Simulation summary

PET-MAD-S 1.6 (machine-learned potential) gives ordered Mg0.5Zn0.5Se (P-6m2) a Hill-averaged shear modulus GH of 20.32 GPa, an aggregate Young's modulus Y (VRH) of 54.35 GPa, an elastic constant C11 of 89.21 GPa, an elastic constant C12 of 62.44 GPa, an elastic constant C13 of 35.61 GPa and an elastic constant C33 of 70.34 GPa.
rVV10 predicts that Cl2HY (P63/mmc) (+1% [1-100] uniaxial strain) has a hole conductivity effective mass (directional harmonic mean) of 1.535 m_e, a strain energy of 0.610 meV atom⁻¹ and a σ (uniaxial, tension positive) of 0.987 GPa.
MS-B86bl predicts that MgGe2 (P6/mmm) has an average DOS within approximately ±0.2 eV of the Fermi level of 0.393 states/eV per atom, a mean magnitude of the group velocity on the Fermi surface of 11.62 10⁵ m/s and a relative energy vs. the R-3m polymorph of 57.81 meV atom⁻¹.
PBEsol predicts that ordered NbW0.5Mo0.5 (P4/mmm) has a lowest ω_opt(Γ) (< 0 if imaginary) of 130.8 cm⁻¹.